According to r2SCAN+rVV10, the reaction In-O + HF → In-F + H-O of one molecule with one In-O bond in amorphous In2O3 (at one 2.24 Å bond picked for a low transition state, with the attacked In bonded to 5 O, and the leaving O to 4 In at angles of 97°, 101° and 135° to the bond, in the product) (remark: a learned potential made the glass; other bonds change too; the molecule falls apart with no barrier) has a net Bader charge of the indium atom under attack of 1.95 e, a q<sub>Bader</sub>(leaving O) of -1.32 e, a Bader charge on the F atom of the molecule of -0.79 e and a q<sub>Bader</sub>(transferred H) of 0.66 e.